| formula | symmetry | system | theory | remark | hole effective mass m$_{h}$* harmonically averaged over directions [mₑ] |
|---|---|---|---|---|---|
| La$_{2}$YScO$_{6}$ | #156 | - | PBE | doubtful | 3.986 |
| Si2N2O | Cmc21 | +2% uniaxial strain along [100] | SCAN | - | 2.027 |